{"compound": "monoclinic Y2O3", "space_group": "C2/m", "method": "HSE06 hybrid DFT", "calculated direct gap Eg^dir [eV]": 5.83, "experimental value": "Y2O3 (cubic, Ia-3): band gap 5.6 eV"}
{"compound": "trirutile NiTa2O6", "method": "r2SCAN+U", "G [GPa]": 95, "Young's modulus E [GPa]": 249}
{"compound": "tetragonal BaHfN2", "space_group": "P4/nmm", "method": "r2SCANh", "atomic volume [A^3/atom]": 17.9}
{"compound": "CdSnP2 chalcopyrite", "method": "r2SCAN meta-GGA", "clamped-ion permittivity ε∞ computed with the r2SCAN functional": 10.58, "experimental value": "electronic permittivity 10 (chalcopyrite, 300 K, unpolarized, infrared)"}
{"compound": "Cu7RuV8O32", "space_group": "C2/m", "method": "r2SCAN+U+rVV10", "formation energy [eV/atom]": -1.56}
{"compound": "tetragonal Hf2NiRuSb2", "space_group": "I-42d", "method": "r2SCAN meta-GGA", "formation energy [eV/atom]": -0.77}
{"compound": "Ti3Ta18Nb3Hg5Cd", "space_group": "Cmm2", "system": "(001) surface", "method": "RPBE", "remark": "on the Hg2Cd side of (001), O next to Cd, H to Hg and Nb", "RPBE energy barrier for dissociative chemisorption of H2O(g) [eV]": 1.34, "RPBE energy of the H2O dissociation transition state relative to the gas-phase molecule and clean surface [eV]": 1.34}
{"compound": "monoclinic Na2SrGeSb2(PO4)6", "space_group": "C2/c", "method": "r2SCAN meta-GGA", "atomic volume [A^3/atom]": 12.5}
{"compound": "(10-1)-oriented triclinic Na2LiAl13Te20 surface", "space_group": "P1", "method": "r2SCAN meta-GGA", "surface formation energy [J/m²]": 0.18}
{"compound": "(201)-oriented orthorhombic PaOI3 surface", "space_group": "Pnma", "method": "r2SCAN+rVV10", "surface formation energy [J/m²]": 0.12}
{"compound": "Magnéli phase V5O9", "method": "r2SCAN meta-GGA", "formation energy [eV/atom]": -2.67, "experimental value": "formation enthalpy -3380.4 kJ/mol, or -2.5025 eV/atom (298 K)"}
{"compound": "cubic Pt6InSb", "space_group": "Fm-3m", "method": "r2SCAN meta-GGA", "G [GPa]": 57.3, "Young's modulus E [GPa]": 158}
{"compound": "tetragonal Ba3HfO5", "space_group": "P4/nmm", "method": "r2SCAN meta-GGA", "net spin moment [μB per atom]": 0.00}
{"compound": "AuTaN2", "space_group": "P-1", "method": "r2SCAN meta-GGA", "atomic volume [A^3/atom]": 13.3}
{"compound": "(110)-oriented tetragonal Ni4Ga2AlSi4P surface", "space_group": "P-42m", "system": "spin-restricted", "method": "r2SCAN meta-GGA", "surface formation energy [J/m²]": 1.36}
{"compound": "cubic Li2CuAs", "space_group": "F-43m", "method": "DD-r2SCANH with spin-orbit coupling", "DD-r²SCANH direct–fundamental gap difference Eg,dir − Eg [eV]": 0.00}